{"formula": "LiLu4AlSe8", "sg": "F-43m", "case": "-2.4% biaxial strain in the (110) plane", "xc": "HSE06@PBE", "calculated lowest direct bandgap [eV]": 1.302}
{"formula": "BaFe2PbO6", "sg": "P4/mmm", "case": "-1.6% biaxial strain in the (001) plane", "xc": "DFT (PBEsol)", "magnetic moment [μB/atom]": 0.7}
{"formula": "Mn2NAs", "sg": "P-6m2", "xc": "r2SCAN meta-GGA", "near-Fermi-level density of states (DOS, window half-width ≈ 0.2 eV) [states/eV per atom]": 0.613, "⟨vF⟩ [10⁵ m/s]": 3.122, "electron spin polarization in an energy window around EF [%]": -26.99, "maximum local spin moment [μB]": 2.166}
{"formula": "B4N3P", "sg": "P-6m2", "xc": "PBE+D3(BJ)", "lattice parameter a [angstrom]": 2.722, "c-axis length [angstrom]": 13.34, "crystallographic density Dx [g/cm3]": 2.256, "average distance from each atom to its closest neighbor [angstrom]": 1.571}
{"formula": "In3Ga2AlSb6", "sg": "P3m1", "xc": "DFT (PBEsol)", "crystallographic density Dx [g/cm3]": 5.416, "average distance from each atom to its closest neighbor [angstrom]": 2.713, "lattice parameter a [angstrom]": 4.461, "c-axis length [angstrom]": 22.09, "average Sb-site bond length (4 nearest neighbors) [angstrom]": 2.743}
{"formula": "LiMnRhO4", "sg": "Imma", "xc": "r2SCAN meta-GGA", "magnetic moment [μB/atom]": 0.4}
{"formula": "YInAlN3", "sg": "Imm2", "xc": "PET-OMat-S (machine-learned potential)", "atomic volume [Å3/atom]": 12}
{"formula": "InGaAlP3", "sg": "P3m1", "case": "+2% biaxial strain in the (0001) plane", "xc": "r2SCAN meta-GGA", "strain energy [meV/atom]": 9.393, "average in-plane normal stress (+ tensile, − compressive) [GPa]": 3.297}